{"compound": "ordered Hf0.5Zr0.5O2", "space_group": "Pc, no. 7", "system": "Va_Hf–H_i center, polar orthorhombic phase, alternating Hf/Zr (001) layers, charge state -1", "method": "r2SCAN", "remark": "such values missed their lab check, which had only other elements; the frozen core may make Hf's shifts 10 to 20% too large", "initial-state Hf 4f BE shift vs. pristine bulk (one atom, 3.7 Å from defect center) [eV]": -0.43, "initial-state Hf 4f BE shift vs. pristine bulk (one atom, 3.8 Å from defect center) [eV]": -0.03}
{"compound": "monoclinic HfO2", "system": "P_O, q = +1, 3-fold coordinated O site, host O–Hf bond lengths 2.04–2.14 Å", "method": "r2SCAN", "remark": "such values missed their lab check, which had only other elements; the frozen core may make Hf's shifts 10 to 20% too large", "initial-state Hf 4f ΔBE referenced to the defect-free host (1 atom, distance to defect center 2.3 Å, algebraic minimum over 2 nonequivalent sites at that distance) [eV]": -0.02, "initial-state Hf 4f core-level shift (CLS, binding-energy scale) from pristine bulk for one atom in the shell 2.3 Å from the defect center, higher in value of the shell's 2 site classes [eV]": 0.10, "initial-state Hf 4f BE shift vs. pristine bulk (one atom, 2.7 Å from defect center) [eV]": 0.44, "initial-state Hf 4f BE shift vs. pristine bulk (one atom, 3.2 Å from defect center) [eV]": 0.14}
{"compound": "zircon-type HfSiO4", "system": "Sn_Hf, net charge -2 e", "method": "r2SCAN", "remark": "such values missed their lab check, which had only other elements", "initial-state Hf 4f core-level shift (CLS) in binding energy vs. pristine bulk, mean over 4 atoms 3.6 Å from the defect centre [eV]": -0.71}